r2SCAN+rVV10 predicts that the band of the umbrella of CH3 bonded to Si (3 modes per cell) at the reacting site before the step O-SiMe3* + AlMe2(OiPr) → O-AlMe(OiPr)* + SiMe4 (earlier: SiMe3(NMe2) binds at O-H and loses NMe2 as HNMe2) on α-cristobalite SiO2(101) with 4.9 single silanols per nm² (1.6 nm² cell) (remark: not checked against measurements) has an integrated IR absorption intensity per cell, polarised along the surface normal of 18 km/mol.